{"compound": "Fe3Ni6Ge", "space_group": "P21/m", "method": "DFT (r2SCAN)", "DOS at the Fermi level [per eV per atom]": 0.62}
{"compound": "Sn3Au2Pt", "space_group": "R-3c, rhombohedral", "method": "DFT (r2SCAN)", "DOS at the Fermi level [per eV per atom]": 0.34}
{"compound": "Zn8RhMg3", "space_group": "R3m, rhombohedral", "method": "DFT (r2SCAN)", "DOS at the Fermi level [per eV per atom]": 0.21}
{"compound": "GaZn2RhSc4", "space_group": "R-3m, rhombohedral", "method": "DFT (r2SCAN)", "DOS at the Fermi level [per eV per atom]": 0.55}